Calculated properties

[harmonic transition-state theory on RPBE//rev-vdW-DF2] reaction Ru(dmbd)(CO)3* → Ru(CH3C(CH)C(CH2)CH3)(CO)3* + H* on Ru(10-15) precovered with 11.8 H per nm², 1.69 nm² cell, dmbd: 2,3-dimethylbutadiene (remark: an adsorbed state may be short-lived; it may split as it lands; may be too fast, as any rise to the separated fragments isn't counted; the reactant is unbound in this method, so this means little): base-10 logarithm of the forward reaction rate constant in s⁻¹ at 200 °C = 3.4, base-10 logarithm of the forward reaction rate constant in s⁻¹ at 300 °C = 4.9, base-10 logarithm of the forward reaction rate constant in s⁻¹ at 400 °C = 6.0